DFT results

r2SCAN gives orthorhombic Ag1 Ba2 Pt1 [Pmn21] an E_f of -0.57 eV/atom. r2SCAN gives orthorhombic Cs1 F6 Pa1 [Cmme] a crystal density of 5.02 g/cm³, an energy relative to competing phases of -38 meV atom⁻¹ and a crystal binding energy relative to isolated atoms of 5.44 eV/atom. r²SCAN predicts that GaSb doped to 10^19.7 cm⁻³ with zinc, grown at 700 °C in 10^−2.5 bar of hydrogen with the anion chemical potential a fraction 0.5 of the way from the anion-poor to the anion-rich limit, and subsequently annealed at 375 °C (remark: in holes, at the solubility limit) has a log₁₀(doping limit/cm⁻³) of 20.72. PBE gives the HS-Si(O)-O-Si(O)-CN dimer configuration (ε = +0.5%) a strain and steric energy of 1.61 eV per dimer.